First-principles data

| Crystal | System | Functional | Remark | Base-10 logarithm of the rate constant (s⁻¹) at 300 °C, with the adsorbed state as the initial state | Base-10 logarithm of the rate constant (s⁻¹) at 400 °C, with the adsorbed state as the initial state |
|---|---|---|---|---|---|
| α-cristobalite SiO2(101) with 4.9 single silanols per nm² | reaction O-H* + VCl4 → O-VCl3* + HCl (first ligand exchange), 1.63 nm² cell | transition-state theory on rev-vdW-DF2//r2SCAN+rVV10 | r2SCAN+rVV10 missed its lab check on barriers | 8.1 | 8.7 |